Calculations on In2TeS4 (P42/mcm) with r2SCAN yield an ion-clamped dielectric constant (r²SCAN) of 7.08.
With HSE06 with spin-orbit coupling, we obtain for chalcopyrite MgSnP₂ a calculated band gap of 2.1 eV.